First-principles data

In experiments on undoped ZnO (wurtzite, P63mc), the band gap is 3.2 eV. HSE06@PBE gives a neutral O vacancy in wurtzite ZnO (P63mc) (36-atom cell) a theoretical widest gap near the Fermi level of 2.537 eV and a theoretical gap between filled and empty levels of 2.537 eV.